Q: What does DFT-r2SCAN give for orthorhombic Rh3MnV2 (space group Cmmm)?
A: The optical absorption per unit volume of a small spherical particle in water between 400 and 700 nm is 8.0 μm²/μm³ and the optical absorption per unit volume of a small spherical particle in water between 700 and 1350 nm is 3.0 μm²/μm³.

Q: What does DFT-r2SCAN give for orthorhombic PtYGe2 (space group Immm)?
A: The ε′(633 nm) is 5.8 and the Im(ε) at 633 nm is 20.

Task: estimate the DFT-r2SCAN result for tetragonal Al2PdFe (space group P4/mmm).
Answer: ρλ product along the least favorable axis 49.3 ×10⁻¹⁶ Ω m²

Task: estimate the DFT-r2SCAN result for rhombohedral Ni4MgP2 (space group R-3m).
Answer: ρλ product along the least favorable axis 13.1 ×10⁻¹⁶ Ω m²

Task: estimate the DFT-r2SCAN result for cubic Pd6Ca2B (space group Fm-3m).
Answer: bare conduction-electron plasma energy Ep 4.05 eV, ħω of the lowest plasmon 10.88 eV, LSPR quality factor −ε′/ε″ (λ = 633 nm) 0.16, solar absorptance at zero transmittance 45 %, T_vis of a 10 nm film 28 % and mean imaginary part of the interband dielectric function from 800 to 2500 nm 19

Task: estimate the r2SCAN+rVV10 result for triclinic C17H16BrClN2Pt (space group P-1).
Answer: computed direct band gap with SOC 2.65 eV

Q: What does DFT-HSE06 give for monoclinic YCeNa2Se4 (space group P2/m)?
A: The computed Eg^dir is 2.76 eV.

Q: What does r2SCAN+rVV10 shifted to the HSE06 gap give for rhombohedral ScTl2RbBr6 (space group R-3)?
A: The refractive index perpendicular to the c axis at 589 nm is 1.99 and the c-axis refractive index at 589 nm is 1.98.

Q: What does DFT-r2SCAN give for Ca3SbO6 (space group C2/m)?
A: The total spin moment (SOC included) is 1.00 μB per formula unit.

Q: What does DFT-r2SCAN give for tetragonal In4AuCa5 (space group P4/mmm)?
A: The Au 5d orbital occupancy per atom is 9.8, the occupied Au 5d band center relative to the Fermi level is -4.39 eV, the In 5s orbital occupancy per atom is 1.6, the occupied In 5s band center relative to the Fermi level is -5.32 eV, the In 5p orbital occupancy per atom is 2.8 and the occupied In 5p band center relative to the Fermi level is -1.62 eV.

Q: What does r2SCAN+rVV10 give for C17H17ClO4 (space group P-1)?
A: The me* (DOS) is 6.4 mₑ, the CB effective density of states at 300 K is 4e+20 cm^-3, the energy difference between the first and second conduction bands is 0.12 eV, the hole mass is 16 mₑ, the valence band DOS mass is 10 mₑ and the effective density of states in the valence band at 300 K is 8.1e+20 cm^-3.

Task: estimate the DFT-r2SCAN result for triclinic YbZn2P2O8 (space group P-1).
Answer: Yb-projected spin moment magnitude from a calculation with spin-orbit coupling 0.11 μ_B and total spin moment (SOC included) 0.11 μB per formula unit

Q: What does DFT-r2SCAN give for NaCaRh4Ge4 (space group P4/mmm)?
A: The reflectivity at 450 nm is 45 %, the reflectivity at 550 nm is 48 %, the reflectivity at 633 nm is 53 % and the reflectivity at 650 nm is 52 %.

Q: What does DFT-r2SCAN give for hexagonal MnTaSi (space group P-62m)?
A: The d ln M/d ln V is 2.38 and the bulk modulus under hydrostatic loading is 170 GPa.

Task: estimate the r2SCAN shifted to the HSE06 gap result for trigonal Zn7CaO8 (space group P3m1).
Answer: n(0) 1.92, electronic part of the relative permittivity (εel) 3.67, refractive index at a wavelength of 589 nm 1.99, optical anisotropy Δn in the long-wavelength limit 0.007, Δn(589 nm) 0.009 and Abbe value 11

Task: estimate the DFT-r2SCAN result for La2Ni4AuGe3 (space group P-4m2).
Answer: Fermi-level DOS including spin-orbit effects 0.71 per eV per atom